First-principles data

At the HSE06 hybrid DFT level, a Rb atom occupying a Cs lattice site (Rb_Cs) (site 2 of 2) in Cs3As2Cl9 (P-3m1) (1 out of 6) shows a substitutional energy of 0.19 eV. At the optB88-vdW level, a vanadium atom occupying a Nb lattice site in NbAs2 (C2/m) (1 out of 16) (remark: doubtful: it includes the strain energy of another functional's geometry) shows a substitutional energy of 0.67 eV. At the r2SCAN+SOC level, a Cd atom occupying a Bi lattice site (Cd_Bi) in ZrPd6Bi (P4/mmm) (1 out of 4) (remark: doubtful: it includes the strain energy of another functional's geometry) shows a substitutional energy of -1.28 eV. According to TM, Pb substituting for Tl in Rb2NaTlF6 (Fm-3m) (1 in 4) (remark: doubtful: it includes the strain energy of another functional's geometry) has a substitutional energy of -0.24 eV. At the rev-vdW-DF2 level, an Al atom occupying a Cd lattice site (Al_Cd) in ordered Cd0.5Hg0.25Zn0.25Se (Amm2) (1 out of 8) (remark: doubtful: it includes the strain energy of another functional's geometry) shows a substitutional energy of -0.23 eV. At the r2SCAN meta-GGA level, Ga substituting for Zn (next to 3 S and 1 Te) in Cd2Zn2S3Te (Pm) (1 in 8) shows a substitutional energy of 1.34 eV. According to r2SCAN+D3(BJ), an Ir atom occupying a Hg lattice site (Ir_Hg) in tiemannite (HgSe) (1 out of 16) has a substitutional energy of 2.09 eV. At the DFT (PBEsol) level, Sc substituting for Gd in hexagonal Gd2O3 (P-3m1) (1 in 12) shows a substitutional energy of 0.21 eV.